Simulation summary

compound, case, theory, remark, result
α-cristobalite SiO2(101) with 4.9 single silanols per nm², "surface O atom (bonded to H and Si, and to In of the adsorbate; level with the adsorbate-free surface's top heavy atom) beside the adsorbed product of the step O-InMe2* + H2O → O-InMe(OH)* + CH4 (earlier: InMe3 binds at O-H and loses Me as CH4), coverage 0.61 per nm²", r²SCAN+rVV10, the product may have lower forms, bond length d(O-H) 0.97 angstrom; bond length d(O-Si) 1.67 angstrom; substrate–adsorbate bond distance d(O–In) 2.34 angstrom
a-Al2O3 with OH coverage of 7.2 nm⁻², "surface O atom (bonded to H and 2 Al; donating an H bond to O; 3.4 Å below the adsorbate-free surface's top heavy atom) beside reacted HF (split into F (on Al) and H (on O)), 0.90 nm⁻² coverage", r²SCAN+rVV10, "one small patch, and a learned potential made the glass; the surface is metastable, as it has a lower form; other products may be lower", bond length d(O-H) 1.00 angstrom; bond length d(O-Al) 1.78 angstrom; donated H-bond length (H···O) 1.57 angstrom